DFT results

Calculations on a surface Co atom (bonded to 7 Si, and to Cl of the adsorbate; 0.5 Å below the adsorbate-free surface's top heavy atom; one of 2 alike) beside reacted SOCl2 (split into OS (on Co and Si) and 2 × Cl (on Co and Si)) on bare CoSi2(111) slab whose topmost trilayer is Si–Co–Si (at a coverage of 0.91/nm²) with RPBE ΔSCF on r2SCAN+rVV10 geometries (remark: its lab check passed, but had no case like this; other products may be lower) yield a Co 2p3/2 core-level shift with respect to the substrate line of -0.27 eV. With RPBE ΔSCF on r2SCAN+rVV10 geometries, we obtain for a surface Co atom (bonded to 9 Co, and to C and N of the adsorbate; level with the adsorbate-free surface's top heavy atom) beside the adsorbed product of the step aniline → NHPh* + H* (aniline dissociates at a bond to H) on bare Co(0001) (coverage 1.19 per nm²) (remark: its lab check passed, but had no case like this; the product may have lower forms; about the mean of a spin-split line) a Co 2p3/2 core-level shift with respect to the substrate line of -0.17 eV.